With r2SCAN, we obtain for In<sub>4</sub>B<sub>2</sub>As<sub>3</sub>P<sub>3</sub> (P1) (remark: doubtful: it includes the strain energy of another functional's geometry) an E<sub>form</sub> of -0.16 eV per atom.
With PW91, we obtain for pyrite-type PdSe<sub>2</sub> an electronic density of states near the Fermi level (within about 0.4 eV) of 0.551 states/eV per atom.
With PBEsol, we obtain for Hf<sub>3</sub>Zr<sub>2</sub>TiN<sub>6</sub> (P2/m) an E<sub>form</sub> of -1.95 eV per atom.
Calculations on a (111)-oriented surface of Cs<sub>2</sub>SnI<sub>6</sub> double perovskite (film 20.9 angstroms in thickness) with PBEsol yield an EA of 5.37 eV.
Calculations on neutral Vac<sub>Ge</sub> in cubic Ca<sub>2</sub>Ge (cell size N<sub>atoms</sub> = 48) with r2SCAN (remark: doubtful: the moment doesn't fit the electron count, so bands are partly filled on this k-mesh) yield a total spin moment m<sub>s</sub> of the cell of 1.25 μB and a largest local spin magnetic moment μ<sub>spin</sub> of 0.015 μB.
With PBE, we obtain for a (11-20)-oriented surface of ordered W<sub>0.5</sub>Mo<sub>0.5</sub>N (P3m1) (film 5.9 angstroms in thickness) an average nearest-neighbor distance ⟨d<sub>NN</sub>⟩ of 1.968 Å, a geometric slab thickness excluding atomic radii of 4.697 Å and a minimum atomic pair distance r<sub>min</sub> of 1.928 Å.
With PBEsol, we obtain for a (11-20)-oriented surface of MgCd<sub>2</sub>O<sub>3</sub> (P3m1) (film 3.4 angstroms in thickness) a surface energy γ of 0.77 J/m².
With LDA, we obtain for NbWS3Se (P3m1) (under +2% of biaxial strain in the (0001) plane) (remark: doubtful) an electronic density of states near the Fermi level (within about 0.4 eV) of 0.376 states/eV per atom.